DFT results

Q: What does N12-SX give for TlPbBr3 [I4/mcm] (remark: doubtful: it includes the strain energy of another functional's geometry)?
A: The ΔE relative to Pnma is 28.57 meV per atom.

Task: estimate the r2SCAN+D4 result for HgCl2 [Fm-3m] (remark: doubtful: it includes the strain energy of another functional's geometry).
Answer: ΔE relative to Pnma 226.1 meV per atom

Task: estimate the HSE06+D3 result for CO2 [P42/mnm].
Answer: ΔE relative to Pnma -4.69 meV per atom

Task: estimate the HSE06 result for CSe2 [P-3m1] (remark: doubtful: it includes the strain energy of another functional's geometry).
Answer: ΔE relative to Pnma 884.8 meV per atom

Task: estimate the SevenNet-l3i5 (machine-learned potential) result for SnCl2 [P-3m1] (remark: doubtful: it includes the strain energy of another functional's geometry).
Answer: ΔE relative to Pnma 19.09 meV per atom

Q: What does revTPSS give for tetragonal CaTiO3 [I4/mcm] (remark: doubtful: it includes the strain energy of another functional's geometry)?
A: The ΔE relative to Pnma is 16.07 meV per atom.

Q: What does SevenNet-l3i5 (machine-learned potential) give for NaTi2O4 [Fd-3m]?
A: The ΔE relative to Pnma is 10.91 meV per atom.

Task: estimate the r2SCAN+rVV10 result for SnBr2 [P42/mnm].
Answer: ΔE relative to Pnma 61.01 meV per atom